DFT results

crystal	space group	system	method	remark	¹⁹F hyperfine A-tensor eigenvalue with the smallest absolute value [MHz]	principal fluorine-19 hyperfine coupling of intermediate magnitude [MHz]	¹⁹F principal hyperfine coupling constant (largest in magnitude) [MHz]	core spin-polarization component of the ¹⁹F isotropic HFCC [MHz]
wurtzite GaN	P63mc, No. 186	F_N–Ca_Ga center, charge 0, spin 1/2, about C1 symmetry, nucleus: F with 2 Ga at 1.96 to 1.98 Å and 1 Ca at 2.18 Å, part of the defect, 2.65 Å from the atom with the most spin	DFT-HSE06	this charge is never the stable one; in a test radical the isotropic part was over 25% off the all-electron value	753	760	997	-38.4